Simulation summary

When Ru$_{2}$Y$_{2}$CP$_{2}$ (C2/m) is calculated with r²SCAN, the CIE L* is 75, the colour parameter a* is 0.00, the b* value is 4 and the C* is 4.
We ran r²SCAN on PdSc$_{3}$Si$_{3}$ (C2/m) and found that its CIE L* is 74, its colour parameter a* is -1, its b* value is 1 and its C* is 2.
When Rh$_{2}$YB$_{2}$C (I4/mmm) is calculated with r²SCAN, the CIE L* is 76, the colour parameter a* is 0.00, the b* value is -1 and the C* is 1.
We ran r²SCAN on PtPd$_{3}$Sc$_{4}$ (R$\bar{3}$m) and found that its CIE L* is 72, its colour parameter a* is 6, its b* value is 30 and its C* is 30.